When Sc₅Se₈ (C2/m, no. 12) is calculated with r2SCAN+rVV10, the C11 is 68.0 GPa, the C12 is 36.3 GPa, the C13 is 35.0 GPa, the C22 is 82.2 GPa, the C23 is 33.3 GPa and the C33 is 86.8 GPa.